Simulation summary

## zincite (ZnO), silver–vacancy complex (AgZn–VZn), in its lowest form at each charge
DD-r²SCAN results
remark: not checked against measurements
lowest of the three principal elastic dipole components, charge -2, Fermi level pinned to the VBM (positive = lattice dilation): 1.3 eV
second-largest principal value of the elastic dipole tensor Pij at q = -2 with the Fermi level at the valence band edge (positive sign for expansion): 5.9 eV
largest principal value of the elastic dipole tensor in charge state -2 with the Fermi level at the VBM (positive for lattice expansion): 8.5 eV